O vacancy with added H near the amorphous SiO2/amorphous InGaZnO4 interface (model 2) (6.6 Å into the a-InGaZnO4 from interface 1) was studied in HISS (remark: one site in one model; a nearby site is lower; a lower state of another sort isn't counted; a lower structure may be missing; the passivant doesn't stay bonded at the defect; not checked against measurements), where its hydrogen binding energy (positive when bound, relative to the free atom) for a charge-conserving reaction at q = +2 equals 3.14 eV.
Mg substituting for Ga, with H added, near the a-Al2O3/a-InGaZnO4 interface (2.3 Å into the a-InGaZnO4 from interface 1) was studied in r2SCAN (remark: one site in one model; not checked against measurements), where its hydrogen binding energy (positive when bound, relative to the free atom) for a charge-conserving reaction at q = 0 equals 5.14 eV, its Eb(H) at EF = midgap of a-InGaZnO4 (vs. free H atom, Eb > 0 means bound) equals 4.66 eV and its dissociation energy for release of a free H atom, EF = E_CBM of a-InGaZnO4 equals 3.90 eV.